DFT results

hafnium (Hf) (P6_3/mmc), Sn diffusing by the vacancy mechanism, on the Hf sublattice, in a pair with one Hf vacancy by DFT-r2SCAN → magnetic moment of Sn (at the transition state) 0.01 μB, relaxation volume (at the transition state) -10.0 Å³, shortest Sn-Hf distance (at the transition state) 3.08 Å